First-principles data

compound, space group, case, theory, remark, result
monoclinic Cu2S2Se2SiZn, C2, -, AM05, doubtful: it includes the strain energy of another functional's geometry, E_form -0.4 eV atom⁻¹
monoclinic Ga2STe, C2/m, -, rVV10, doubtful: the gap is so narrow that the bands may be inverted, CBM effective mass 0.09 m₀
Bi2O2ClBr, P4mm, "Hf substituting for Bi (site 2 of 2), 1 in 8", LAK, -, theoretical width of the largest electronic gap close to E_F 3.228 eV; theoretical HOMO-LUMO energy gap ΔE_HL 0.000 eV
cubic TaSb (tantalum antimonide), P2_13, -, r2SCAN meta-GGA, -, Poisson's ratio (Voigt–Reuss–Hill average) 0.310; longitudinal sound velocity v_l (polycrystalline) 4.394 km/s; polycrystalline transverse sound velocity 2.304 km/s; θ_D from elastic constants 283.3 K